Simulation summary

We ran PBEsol on the point defect Br_Cl in AuClRb2 (R-3m) (sublattice concentration 1/7) and found that its calculated largest Eg near the Fermi energy is 2.698 eV and its calculated energy of the lowest unoccupied state relative to the highest occupied state is 2.698 eV.
When Cd3ZnS2Se2 (P3m1) is calculated with HSE06, the calculated largest Eg near the Fermi energy is 1.697 eV and the calculated energy of the lowest unoccupied state relative to the highest occupied state is 1.697 eV.